DFT results

crystal & symmetry & system & method & remark & quadrupole interaction constant eQV_zz/h for zirconium-91 [MHz] & EFG asymmetry parameter η & spin density integrated over the atom's Voronoi cell [electrons] & s-orbital spin population in the atom's PAW sphere [electrons] & local p-channel spin population (PAW-sphere projection) [electrons] & d-projected spin magnetization within the atom's PAW sphere [electrons] \\
\hline
monoclinic ZrO2 & P21/c & Ga on Zr's site next to interstitial F, charge -1, spin 1/2, about C1 symmetry, nucleus: Zr with 8 O at 2.05 to 2.36 Å, 2.22 Å from the atom with the most spin & HSE06 & this charge is never the stable one & 23.7 & 0.64 & -0.016 & -0.003 & -0.001 & -0.012 \\